First-principles data

Within r²SCAN, MgIr2Ga2 in P4/mbm, No. 127 (under an applied pressure of 3 GPa) is found to have a (V − V0)/V0 of -1.571 %. Within r²SCAN+D3(BJ), I in I4/mmm, No. 139 (under an applied pressure of 2 GPa) is found to have a (V − V0)/V0 of -8.944 %. Within PBEsol, CrHfF6 in I4/mmm, No. 139 (under an applied pressure of 6 GPa) is found to have a (V − V0)/V0 of -6.764 %. Within HSE06, Al2SbP in I-42d, No. 122 (under an applied pressure of 0.5 GPa) is found to have a (V − V0)/V0 of -0.776 %. Within r²SCAN, Pt4S in P-421c, No. 114 (under an applied pressure of 5 GPa) is found to have a (V − V0)/V0 of -2.362 %. FeRu4In5 in P4/mmm, No. 123 (under an applied pressure of 7.5 GPa) was studied in PBEsol, where its (V − V0)/V0 equals -4.009 %. Within r²SCAN, PbHg2Te3 in P-3m1, No. 164 (under an applied pressure of 1 GPa) is found to have a (V − V0)/V0 of -1.958 %. Within PBEsol, Hf2Ti2Cr3N7 in R3m, No. 160 (under an applied pressure of 6 GPa) is found to have a (V − V0)/V0 of -2.035 %. Cr2PdTe6 in P-31m, No. 162 (under an applied pressure of 8 GPa) was studied in PBEsol, where its (V − V0)/V0 equals -10.64 %. InBi in P4/mmm, No. 123 (under an applied pressure of 4 GPa) was studied in r²SCAN, where its (V − V0)/V0 equals -7.500 %. Zr4S5Se2Te in P3m1 (at 8 GPa) was studied in r²SCAN+D3(BJ), where its (V − V0)/V0 equals -13.74 %. GeCl3 in R-3, No. 148 (under an applied pressure of 3 GPa) was studied in HSE06+D3, where its (V − V0)/V0 equals -22.17 %. Within HSE06, scheelite-type CaMoO4 (under an applied pressure of 2 GPa) is found to have a (V − V0)/V0 of -2.398 %. Ni3Sb in P63/mmc, No. 194 (under an applied pressure of 15 GPa) was studied in r²SCAN, where its (V − V0)/V0 equals -6.594 %. Ba3W2O9 in R-3m, No. 166 (under an applied pressure of 3 GPa) was studied in HSE06, where its (V − V0)/V0 equals -2.645 %. Within HSE06+D3, bromoform (CHBr3) in P63, No. 173 (under an applied pressure of 1.5 GPa) is found to have a (V − V0)/V0 of -15.88 %.